Simulation summary

We ran RPBE ΔSCF on r2SCAN+rVV10 geometries on a surface Ta atom (bonded to 5 N, and to Ru of the adsorbate; level with the adsorbate-free surface's top heavy atom) beside intact adsorbed Ru(EtCp)2 on distorted form of the adsorbate-free c-TaN(100) surface (at a coverage of 0.65/nm²) (remark: its lab check passed, but had no case like this; the thin slab distorts; the surface is metastable, as it has a lower form; a lower magnetic state wasn't used; partly dissociated, with a bond stretched by over 18%; the slab is probably too thin, so it may be 0.4 eV off; a bond of the surface opens) and found that its Ta 4f7/2 core-level shift with respect to the substrate line is -0.16 eV.